When sodium peroxide (P-62m) is calculated with DD-r2SCANH, the theoretical bandgap is 6.8 eV. When Ti2MoAl (P4/mmm) is calculated with GGA-PBE, the magnetic moment is 0.0 μB per atom. We ran r²SCAN on Na2Li3AuS3 (C2/m) and found that its ΔEf is -1.2 eV/atom. When YScAl4 (F-43m) is calculated with r²SCAN, the magnetic moment is 0.0 μB per atom. When OH2I2Cl (C2) is calculated with r2SCAN+D4, the crystallographic density Dx is 3.62 g/cc, the energy above the lowest-energy combination of other phases is 40 meV per atom and the total density of states (TDOS) at EF is 0.06 per eV per atom. We ran GGA-PBE on Cr3HC2O2 (P-6m2) and found that its ΔEf is -0.7 eV/atom. We ran GGA-PBE on Li3Ge (R-3m) and found that its magnetic moment is 0.0 μB per atom. When CsLaHgS3 (Cmcm) is calculated with an optimally tuned hybrid with spin-orbit coupling, the theoretical bandgap is 3.5 eV. When Ra2AgReO6 (Fm-3m) is calculated with HSE06, the theoretical bandgap is 2.4 eV. We ran r2SCAN+U on chromium dioxide (I-42d) and found that its ΔEf is -1.8 eV/atom. Experimentally, CrO2 (TiO2 type) has a formation enthalpy of -598 kJ/mol. We ran r2SCANh on KNaLu2O4 (R-3m) and found that its theoretical bandgap is 5.3 eV. When Li2B2H7(BH4) (P1) is calculated with GGA-PBE, the energy above the lowest-energy combination of other phases is 38 meV per atom. We ran r2SCAN+rVV10 on PaIrSn (F-43m) and found that its crystallographic density Dx is 12.68 g/cc and its cohesive energy is 6.71 eV/atom. We ran r2SCAN+U on CoRuCl6 (R-3) and found that its maximum magnetic moment on an individual atom is 2.64 Bohr magnetons and its magnetisation μ0M is 0.00 T. We ran r2SCAN+U on Li3Ni2F9 (P1) and found that its crystallographic density Dx is 3.72 g/cc and its energy above the lowest-energy combination of other phases is 57 meV per atom. We ran r2SCAN+rVV10 on Ba2PaP3 (C2/m) and found that its average volume per atom is 30 Å³/atom. We ran r2SCAN+D4 on Bi2SeS2 (P3m1) and found that its crystallographic density Dx is 6.73 g/cc and its energy above the lowest-energy combination of other phases is 19 meV per atom. We ran r²SCAN on Cs3MnF7 (P4/mbm) and found that its ΔEf is -3.0 eV/atom. We ran r2SCAN+rVV10 on K2SiN2 (Ibam) (non-spin-polarized) and found that its crystallographic density Dx is 2.77 g/cc and its cohesive energy is 4.01 eV/atom. When β-NaVO3 (Pnma) is calculated with r²SCAN, the optical dielectric constant calculated with r2SCAN is 3.26. When YMg2F7 (P-31m) is calculated with r²SCAN, the average volume per atom is 11 Å³/atom. When Cs5Co3O8 (C2) is calculated with r2SCAN+U, the ΔEf is -1.3 eV/atom. When PbCu2S2 (I4/mmm) (element: Pb) is calculated with PBEsol, harmonic, the PBEsol frequency of the lowest zone-center optical mode (imaginary given as negative) is -16 1/cm, the highest Γ-point phonon frequency without LO-TO splitting (PBEsol) is 292 1/cm, the PBEsol frequency of the softest cell-doubling mode (negative values denote imaginary modes) is -16 1/cm and the highest phonon frequency calculated with PBEsol is 292 1/cm. When BeIF (P21/c) is calculated with HSE06+D3, the ΔEf is -1.9 eV/atom. We ran r²SCAN on Ba2Rh3PtP4 (C222) and found that its magnetic moment is 0.0 μB per atom. We ran r²SCAN on NaAuF6 (Fm-3m) and found that its average volume per atom is 18 Å³/atom. We ran r²SCAN on cubic Ba2BiTaO6 (Fm-3m) and found that its optical dielectric constant calculated with r2SCAN is 5.05. We ran r²SCAN on calcite-type chromium borate and found that its ΔEf is -2.5 eV/atom. We ran r2SCAN+rVV10 on BaSrO2 (R-3m) and found that its average volume per atom is 19 Å³/atom. We ran r2SCAN+U+rVV10 on Cs3W2NCl10 (I4/mmm) (remark: the magnetic order is undecided) and found that its maximum magnetic moment on an individual atom is 0.52 Bohr magnetons, its magnetisation μ0M is 0.00 T and its FM stabilisation energy against the most favourable competing order is 0.0 meV per magnetic atom. When RhTl (P63/mmc) (non-spin-polarized) is calculated with r²SCAN, the shear modulus G is 20 GPa and the modulus of elasticity is 57 GPa. We ran derived from the filling of voids (a learned potential's choice of filling) on NaVF6 (Fm-3m) (element: K) and found that its gravimetric capacity when filled with K is 118 mAh/g.